Simulation summary

When an O atom (bonded to 4 In; 3.78 Å from the defect) at two interstitial H from a split H2 (charge 0; as one H on metal and a hydroxyl; the metals nearest to either H are In at 1.9 Å, In at 2.0 Å, In at 2.5 Å, In at 2.6 Å and In at 2.7 Å) in amorphous In-Ga-Zn oxide (In:Ga:Zn = 10:1:1) is calculated with r²SCAN (remark: such values missed their lab check; a learned potential made the glass), the ¹⁷O quadrupole coupling constant (C_Q) is 2.54 MHz and the EFG asymmetry parameter η is 0.24.

We ran r2SCAN+rVV10 with HSE06 band edges on the Sn_As defect in tetragonal ordered AlSb0.5As0.5 (space group P-4m2, #115) (ordered alloy) (remark: spin-orbit coupling matters here, and is left out; this method missed its lab check) and found that its trap level E_t − E_v (0/1−) is 0.43 eV and its trap depth E_c − E_t (0/1−) is 0.90 eV.

When the band of the Si-O stretch of OH bonded to Si (mixed with the bend of OH bonded to Si; motion of the slab's own bonds; one mode per cell) at the reacting site before the step O-MoCl3(OH)* + H2O → O-MoCl2(OH)2* + HCl (earlier: MoCl5 binds at O-H and loses Cl as HCl, then H2O replaces the grafted group's Cl with OH, releasing HCl) on α-cristobalite SiO2(101) surface with 4.9 single silanol groups per nm² (simulation cell of 1.6 nm²) is calculated with rev-vdW-DF2, the average length of the bonds undergoing the stretching vibration is 1.636 Å.

When the protonolysis reaction InCl3 + CH3CH(CH3)OH → In(CH3CH(CH3)O)Cl2 + HCl in the gas phase is calculated with ωB97X-D3(BJ), the r_H–Cl (new bond in product 2) is 1.28 Å and the H-Cl Mayer BO (bond formed, product 2) is 0.99.

When the reaction O-SiH(NMe2)2* + H2O → O-SiH(NMe2)(OH)* + HNMe2 (co-reactant's ligand exchange; following O-H* + SiH(NMe2)3 → O-SiH(NMe2)2* + HNMe2; the grafted Si is bonded to one O of the surface) on hydroxylated monoclinic HfO2(-111), with 2.3 terminal OH and 2.3 bridging OH per nm² (1.31 nm² cell) is calculated with r2SCAN+rVV10 (remark: not checked against measurements), the binding energy of the reactant to the surface (negative if bound) is -1.42 eV and the overall reaction energy ΔE (isolated reactants → isolated products) is -1.15 eV.

When Ti_Ga-H_i in β-gallium(III) oxide (S = 1/2 center of charge +1 and roughly C1 symmetry, on the Ga site coordinated by 6 O at 2.00 Å on average) is calculated with r2SCAN on HSE06 geometries, the spin population summed over all Ga atoms is 0.03 electrons, the spin population summed over all H atoms is 0.00 electrons, the spin population summed over all O atoms is 0.07 electrons and the spin population summed over all Ti atoms is 0.90 electrons.

We ran DD-r2SCAN on interstitial C in monoclinic ZrO2 (space group P21/c) (net spin 0 μB at charge +4 and 1 μB at charge +3, in a metastable form at charge +3) (remark: one charge is never the lowest (negative U); the host also self-traps holes; such values missed their lab check) and found that its vertical emission energy for radiative hole capture at charge state +3 is 1.25 eV and its vertical absorption energy for exciting a valence band electron to the defect at charge +4 is 5.05 eV.

When t-phase ZrO2 (P42/nmc) with 12.5% Y (cation-site basis) and 3.12% compensating O vacancies (O-site basis) (in-plane lattice fixed to the polar phase's (111) plane at -2% biaxial strain, most stable orientation of this phase, one Zr28Y4O62 special quasirandom structure) is calculated with r²SCAN (remark: the same calculation in r2SCAN+rVV10 missed its lab check), the energy relative to the antipolar Pbca film is -41.1 meV per formula unit.